First-principles data

Q: What does RPBE ΔSCF on r²SCAN+rVV10 geometries give for a surface Ni atom (bonded to 4 Si, and to Cl of the adsorbate; 0.1 Å above the adsorbate-free surface's top heavy atom) beside reacted BCl3 (split into BCl2 (on Ni and Si) and Cl (on Si)) on NiSi(010) (clean surface, Pnma indexing, b = shortest axis) (surface coverage 0.89 nm⁻²) (remark: its lab check passed, but had no case like this; the thin slab distorts; the surface is metastable, as it has a lower form; its calibration, in a metal, may not carry over; other products may be lower)?
A: The EB(Ni 2p3/2) (EF = 0, calibrated to one experimental line) is 852.72 eV.

Task: estimate the r²SCAN ΔSCF on r²SCAN+rVV10 geometries result for a surface Ni atom (bonded to 6 Al and 4 Ni, and to S of the adsorbate; level with the adsorbate-free surface's top heavy atom) beside intact adsorbed EtSH on pristine NiAl (110) facet (surface coverage 1.08 nm⁻²) (remark: its lab check passed, but had no case like this).
Answer: EB(Ni 2p3/2) (EF = 0, calibrated to one experimental line) 852.83 eV, Ni 2p3/2 chemical shift referenced to the substrate's own Ni 2p3/2 line -0.04 eV, initial-state component of the Ni 2p3/2 binding energy shift with respect to the substrate line 0.09 eV and final-state contribution to the Ni 2p3/2 core-level shift relative to the substrate peak -0.13 eV